First-principles data

Crystal & System & Theory & Remark & Nuclear quadrupole coupling constant C_Q of ¹⁷O [MHz] \\
\hline
amorphous InGaZnO4 of low density (5.53 g/cm³) & O atom (bonded to 1 In, 1 Ga and 1 Zn at 1.87 to 2.09 Å), defect-free, quenched sample 1 & LAK on r²SCAN geometries & such values missed their lab check; a learned potential made the glass & 3.65 \\